Simulation summary

Crystal, Space group, System, Theory, Result
Mo1 Si4 Ti3, "Pmmm, #47", -, DFT (PBEsol), density of states within about 0.2 eV of the Fermi level 0.601 states/eV per atom
Mo3 N4 Zr1, "P2/m, #10", -, DFT (r2SCAN), density of states within about 0.2 eV of the Fermi level 0.441 states/eV per atom
Co5 Cu1 Ni2, "P3m1, #156", constrained to the Co5Ag2Cu lattice, DFT (PBE), density of states within about 0.2 eV of the Fermi level 1.071 states/eV per atom; spin polarisation near the Fermi level -68.36 %; largest spin moment on one atom 1.799 μB
ordered Hf0.5Zr0.5N, "P4/mmm, #123", -, rSCAN, density of states within about 0.2 eV of the Fermi level 0.299 states/eV per atom; mean Fermi velocity 10.40 10⁵ m/s